With DD-PBE0 on HSE06 geometries, we obtain for Vac_Al-Vac_O in theta-Al2O3 (charge -2, spin 1/2, on the Al site with 4 O at a mean 1.77 Å and the O site with 3 Al at a mean 1.83 Å, about Cs symmetry, nucleus: Al with 6 O at 1.84 to 1.96 Å, part of the defect, 4.75 Å from the atom with the most spin) an aluminum-27 nuclear quadrupole coupling eQV_zz/h of 5.31 MHz and a spin-up minus spin-down electron count in the atom's Voronoi cell of 0.000 electrons.
Calculations on the C_Al defect in 2H-AlN (charge +2, spin 1/2, about Cs symmetry, nucleus: Al with 4 N at 1.89 to 1.90 Å, 4.61 Å from the atom with the most spin, mean of 2 alike) with r²SCAN on HSE06 geometries yield an aluminum-27 nuclear quadrupole coupling eQV_zz/h of 1.62 MHz and a spin-up minus spin-down electron count in the atom's Voronoi cell of 0.004 electrons.